Formula & Method & Remark & Result \\
\hline
P63/mmc MoSe2(0001) on P42/mnm SnO2(101) & r²SCAN+rVV10 & - & work of separation (WoS) 0.48 J/m²; shortest film–substrate distance 2.96 angstrom; potential step due to the interface dipole -0.68 eV \\
β-Ga2O3(100) contacted by Zr2Cu & r²SCAN with HSE06 band edges & this method failed its lab check & n-type SBH 0.01 eV; p-type SBH 4.17 eV \\
4H-SiC with an amorphous Ca0.7Sc0.3O1.15 overlayer & r²SCAN with hybrid band edges & a learned potential made the glass & valence-edge offset (barrier for holes from the semiconductor into the insulator) 2.862 eV \\
NaTa0.5Sb0.5O3/K0.5Ag0.5TaO3 interface, coherently strained to (001)-oriented BiAl0.75Sc0.25O3 & a dielectric-dependent hybrid with spin–orbit coupling & - & valence band offset of the first layer with respect to the second layer -1.190 eV; computed bandgap of the first layer 5.525 eV; computed bandgap of the second layer 3.246 eV \\
GaP(110) contacted by NiP & r²SCAN & - & areal energy density of the interface 1.22 J/m² \\
ML MoS2 with an amorphous Ti0.9Sm0.1O1.19N0.51 overlayer & dielectric-dependent PBE0 & a learned potential made the glass; this method failed its lab check; 4f levels left out & computed energy gap of the insulator 3.243 eV \\
C2/m Nb6C5(11-1)/I4/mcm CsN3(101) junction & r²SCAN+rVV10 & - & shortest film–substrate distance 1.99 angstrom; potential step due to the interface dipole 1.81 eV \\
β-Al0.75In0.25GaO3/β-(Al0.625Ga0.375)2O3 interface, coherently strained to (010)-oriented β-Al0.75In0.25GaO3 & a dielectric-dependent hybrid with spin–orbit coupling & this method failed a lab check: barrier for holes & valence band offset of the first layer with respect to the second layer 0.099 eV \\
Fm-3m NdS(100)/P2_1/c ZrO2(111) junction & r²SCAN+rVV10 & - & shortest film–substrate distance 2.33 angstrom; potential step due to the interface dipole -0.65 eV \\
Fm-3m YSb(100)/Fm-3m MgO(100) interface & r²SCAN+rVV10 with HSE06 band edges & this method failed a lab check: a barrier's change between two metals on one substrate & n-type SBH 3.41 eV; p-type SBH 3.29 eV \\
Pm-3m Ti3InN(110) on I-42d ZnSnP2(110) & r²SCAN+rVV10 with HSE06 band edges & this method failed a lab check: a barrier's change between two metals on one substrate & n-type SBH 1.12 eV; p-type SBH 0.60 eV \\
amorphous Al2O3 with a Zr metal gate & r²SCAN & a learned potential made the glass; this method failed a lab check: effective work function on HfO₂ & eWF 3.660 eV \\